* O6 Pb1 Sr1 Te1 in P312: r2SCAN+D3(BJ) (remark: doubtful: it includes the strain energy of another functional's geometry) enthalpy of formation -1.74 eV atom⁻¹
* Mn2 Nb5 Ta5 in Pmm2, ordered, space group Pmm2, 34% unlike pairs: DFT (r2SCAN) mean density of states in a window of roughly ±0.4 eV centred on EF 0.981 states/eV per atom, ΔE relative to the Pmmm configuration -2.887 meV/atom
* Co2 Pb1 V1 in I4/mmm, in the VCo2Ge lattice: hybrid DFT (HSE06) calculated band gap 0.00 eV
* Al5 Ni2 Ru1 Ti2 in P4/mmm: DFT (r2SCAN) a 2.907 Å, c lattice constant 16.40 Å, theoretical density 5.382 g/cc, ⟨dNN⟩ 2.595 Å
* Cu3FePdNi3 in P4mm: hybrid DFT (HSE06) (remark: doubtful: the cell isn't fully relaxed) calculated band gap 0.00 eV
* Co2AgNi5 in P2: MS-B86bl magnetic moment 0.87 μ_B/atom
* Li2BeSnSe4 in I-4, at 0.5 GPa: rev-vdW-DF2 average electron effective mass 0.30 m0
* S1 Se2 Sn4 Te1 in P4/mmm: DFT (r2SCAN) enthalpy of formation -0.34 eV atom⁻¹
* Cs1 K1 Na1 Sb1 in P-3m1: DFT-PBEsol enthalpy of formation -0.43 eV atom⁻¹
* Co1 Ni3 Se4 in P-43m, -1.5% (110) biaxial strain, out-of-plane dimension fixed: mBEEF mean density of states in a window of roughly ±0.2 eV centred on EF 0.632 states/eV per atom, degree of spin polarisation around EF 40.92 %, maximum local spin moment 1.445 Bohr magnetons
* Ga1 Li1 Se4 Sn1 in I-4: GW (G0W0 from HSE06) calculated band gap 3.07 eV
* C8H10N14O4 in P-1, +1% (001) biaxial strain: r2SCAN+D3(BJ) reciprocal of the direction-averaged inverse hole effective mass 1.959 m0, strain energy 0.188 meV/atom, average in-plane stress (σxx + σyy)/2 (tensile > 0) 0.284 GPa
* LaYAl2O6 in Imm2: r2SCAN+rVV10 calculated direct band gap 4.633 eV
* HfPtS3Te in P3m1, +3% uniaxial strain along [0001]: HSE12s strong-absorption onset (α = 10 μm⁻¹) 1.893 eV, n(193 nm) 2.767, imaginary refractive index (193 nm) 1.739
* NiVO4 in P2/c, -2.25% uniaxial strain along [010]: DFT (r2SCAN) longest center-to-vertex distance in the Ni coordination polyhedron 1.970 Å, average transverse strain 0.752 %
* Cr3 Hf2 N6 Nb1 in P3m1: PET-OMat-S (machine-learned potential) elastic constant C44 131.8 GPa, Poisson's ratio (Hill) 0.265, polycrystalline longitudinal sound velocity 6.253 km s⁻¹, vt (polycrystal) 3.538 km s⁻¹, θD^el 540.9 K
* Ca1 La2 O6 Zr1 in R3: DFT (r2SCAN) enthalpy of formation -3.69 eV atom⁻¹
* Bi2 Cl1 O4 Sc1 in P4/mmm: hybrid DFT (HSE06) calculated band gap 2.68 eV
* Mg2 O8 P2 Sr1 in R-3: mBJ (remark: doubtful) reciprocal of the direction-averaged inverse hole effective mass 3.412 m0
* Co3 Se6 V1 in R-3: SevenNet-0 (machine-learned potential) enthalpy of formation -0.40 eV atom⁻¹
* Co3 Sc2 Zr1 in P4/mmm: HSEsol calculated band gap 0.00 eV
* W4GeC in P2/c: DFT-PBEsol mean density of states in a window of roughly ±0.4 eV centred on EF 0.518 states/eV per atom
* Hf2TiVO8 in Pmm2: DFT (r2SCAN) mean density of states in a window of roughly ±0.4 eV centred on EF 0.132 states/eV per atom, degree of spin polarisation around EF 99.16 %, maximum local spin moment 1.033 Bohr magnetons
* Hg3 Pb1 S1 Se3 in P3m1, -4.5% (0001) biaxial strain: hybrid DFT (HSE06) a 4.146 Å, c lattice constant 15.71 Å, theoretical density 7.653 g/cc, ⟨dNN⟩ 2.632 Å, minimum first-shell distance around Pb 2.850 Å, longest center-to-vertex distance in the Pb coordination polyhedron 3.111 Å
* In2Al4N3As3 in P3m1: DFT (r2SCAN) mean atomic volume 17.8 Å3/atom
* As2 Nb1 Ta1 in Imm2, +2.4% (001) biaxial strain: B1WC (remark: doubtful: the k-points may have missed a band edge, or a crossing of bands) calculated band gap 0.25 eV
* Ba1 Cu2 Ni1 in R-3m: hybrid DFT (HSE06) mean density of states in a window of roughly ±0.2 eV centred on EF 0.400 states/eV per atom, average vF 6.149 10⁵ m/s, modulus of rigidity (Hill average) 19.51 GPa, E_VRH 52.24 GPa, elastic constant C11 121.9 GPa, elastic constant C12 48.04 GPa
* Ga5 In1 P6 in Pmm2: DFT (r2SCAN) calculated direct band gap 1.780 eV
* Ta4AlSn in I422: DFT-PBEsol compression modulus 185 GPa
* Mg2Ge2NSb3 in C2: DFT-PBEsol mean atomic volume 24.3 Å3/atom
* Al3 Ga1 O4 in C2, -2% (001) biaxial strain: HSE12 calculated direct band gap 3.817 eV, median ħω of optical transitions 8.930 eV
* Ag3 Co3 Cu1 in Cm: DFT-PBEsol magnetic moment 0.72 μ_B/atom